Computed values

## m-HfO2, La-on-Hf substitution (La_Hf), charge +2, spin 3/2, about C1 symmetry, nucleus: Hf with 7 O at 2.05 to 2.18 Å, 7.86 Å from the atom with the most spin
PBEsol on HSE06 geometries results
remark: a lower, rearranged state exists
spin-up minus spin-down electron count in the atom's Voronoi cell: -0.014 electrons

## Al_i in amorphous GeS2, net charge +3, Fermi energy at midgap, cell average over ground-state sites
DD-PBE0 on r2SCAN geometries results
remark: not checked against measurements; a learned potential made the glass; the guest binds to a flaw of the glass in some cells
dissolution energy with respect to a free Al atom: -2.71 eV

## ZrC [Fm-3m], osmium impurity atoms dissolved, rich limits from the elemental reference phases or the onset of spontaneous vacancy formation, neglecting secondary compound phases
RPBE on r2SCAN geometries results
remark: the same calculation in r2SCAN missed its lab check
Zr-rich equilibrium activation enthalpy of diffusion via V_C, with its most stable site as the zero of energy: 4.25 eV
equilibrium Ea for C-vacancy-assisted diffusion from the ground-state site, C-rich: 6.88 eV

## NH/TiN(111) (1 ML, bulk-continuation N sites), C atom (bonded to 3 H and Al; one of 2 alike) of intact adsorbed AlMe2(OiPr), surface coverage 1.08 nm⁻²
r2SCAN ΔSCF on r2SCAN+rVV10 geometries results
remark: its lab check passed, but had no case like this; an idealized termination; the hole is probably overscreened in this small cell
BE(C 1s) relative to the Fermi edge with single-line experimental calibration: 283.93 eV

## amorphous In-Ga-Zn oxide (In:Ga:Zn = 1:1:4), Zn atom (bonded to 4 O; 2.61 Å from the defect) at an O vacancy (charge +2; the missing O was bonded to 1 In and 2 Zn; nearest metals Zn at 1.9 Å, Zn at 2.2 Å, Zn at 2.6 Å, In at 3.0 Å and In at 3.4 Å)
DFT-r2SCAN results
remark: such values missed their lab check; a learned potential made the glass
electric quadrupole interaction constant C_Q(⁶⁷Zn): -13.6 MHz
electric field gradient asymmetry parameter: 0.77

## RuTi [Pm-3m], In-on-Ti substitution (In_Ti)
DFT-r2SCAN results
remark: not checked against measurements
solution energy of In relative to bulk In and bulk Ti: 1.27 eV

## amorphous ternary oxide containing indium and gallium in a mole ratio of 3 to 1, In atom (bonded to 5 O; to 4 O without the defect; 3.62 Å from the defect) at interstitial H (charge -1; as H on metal; nearest metals Ga at 1.6 Å, In at 2.3 Å, In at 3.0 Å, Ga at 3.4 Å and In at 3.5 Å)
DFT-r2SCAN results
remark: not checked against measurements; a learned potential made the glass; usually not the lowest form at this charge; includes a lasting rearrangement of the glass; without the cell's charged background, about 0.2 eV higher per unit of positive charge; with the core hole its sign may differ
In 1s binding energy shift without final-state effects, relative to the In average in the defect-free film: -0.20 eV
initial-state In 1s core-level shift (CLS) from the same atom's binding energy in the pristine structure: -0.39 eV

## bare (111)-oriented Ir, gain peak (mostly the antisymmetric deformation of CH3 bonded to Pt) in the infrared difference spectrum (after less before, reacting groups only, field normal to the surface, 20 cm-1 line width) of the step Pt(MeCp)Me3 → C9H15Pt* + H* (Pt(MeCp)Me3 dissociates at a C-H bond of the ring's methyl), simulation cell of 1.0 nm²
r2SCAN+rVV10 results
remark: not checked against measurements; the product may have lower forms
per-cell gain in infrared absorption intensity, given as that of one equally tall line: 5.2 km/mol

## the aqueous reaction Si(OH)2(CH3)(OSiH3) + H3PO4 → CH4 + Si(OH)2(OSiH3)(OP(O)(OH)2), undissociated molecules at 1 mol/L in pure water, no explicit solvent
ωB97M-V/SMD//B3LYP-D4 results
remark: checked against only a few measurements
ΔG of reaction (25 °C): -91.3 kJ mol⁻¹
ΔE_elec of reaction: -102.4 kJ mol⁻¹

## bare (0001)-oriented Ru, band of the W-F stretch of F bonded to Ru and W (the higher in wavenumber of 2 such; one mode per cell) at the reacting site after the step WF6 → WF5* + F*, simulation cell of 1.0 nm²
DFT-PBEsol results
remark: the product may have lower forms
average length of the stretching bonds: 2.024 Å

## β-Ga2O3, interstitial Li atom paired with a Fe-on-Ga substitution (Li_i–Fe_Ga), charge +1, spin 5/2, on the Ga site with 6 O at a mean 2.00 Å, about C1 symmetry, nucleus: Ga with 4 O at 1.83 to 1.86 Å, 3.3 Å from the atom with the most spin
r2SCAN on HSE06 geometries results
e²qQ/h for ⁶⁹Ga: 12.9 MHz
spin-up minus spin-down electron count in the atom's Voronoi cell: 0.007 electrons

## ZrSi2 [Cmcm], C49 structure, axes c < a < b, in tension along [100], other stresses relaxed
DFT-PBEsol results
remark: past the first instability in r2SCAN
σ_true (tension, ε = 25%): 21.3 GPa

## alpha-Al2O3, Y-on-Al substitution paired with a Cl-on-O substitution (Y_Al–Cl_O), charge 0, spin 1/2, about C1 symmetry, nucleus: Al with 6 O at 1.83 to 2.02 Å, 2.89 Å from the atom with the most spin
DD-PBE0 on HSE06 geometries results
remark: this charge is never the stable one; the sign means little, as η is near 1
²⁷Al CQ: -3.70 MHz

## h-BN, B on the N site paired with B on the N site (B_N–B_N), at the measured lattice, charge +1, spin 1/2, about Cs symmetry, nucleus: N with 3 B at 1.45 Å, 3.56 Å from the atom with the most spin, mean of 2 alike
PBEsol on HSE06 geometries results
¹⁴N isotropic hyperfine coupling constant: 2.02 MHz
¹⁴N anisotropic hyperfine constant b (A∥ = a + 2b): 1.86 MHz
e²Qq/h (¹⁴N): 0.36 MHz
spin-up minus spin-down electron count in the atom's Voronoi cell: 0.035 electrons

## pristine (10-10)-oriented slab of wurtzite-phase ZnO, C atom (in CH3; bonded to 3 H, and to Zn of the surface) of the adsorbed product of the step AlMe3 → AlMe2* + Me*, surface coverage 0.75 nm⁻²
r2SCAN+rVV10 results
remark: the product may have lower forms
distance from C to its nearest bonded H neighbour: 1.09 Å
largest bonded C–H distance: 1.10 Å
C(adsorbate)-Zn(surface) bond distance: 1.97 Å
vertical distance above the highest heavy atom of the adsorbate-free surface: 2.0 Å

## interstitial H near the amorphous SiO2/β-Ga2O3(010) interface, 0.6 Å into the amorphous SiO2 from interface 2, bonded to 1 O at charge +1, bonded to 1 Ga at charge -1, Fermi level at the VBM of β-Ga2O3, against H2 molecules
HISS results
remark: one site in one model; not checked against measurements
E_f (q = +1): -5.05 eV
E_f (q = 0): 2.13 eV
E_f (q = -1): 4.32 eV